compound & space group & case & method & remark & highest zone-center phonon frequency [cm⁻¹] \\
\hline
CrB4 & Immm & +0.8% isotropic strain within the (001) plane & HSE06 & without LO-TO splitting & 993 \\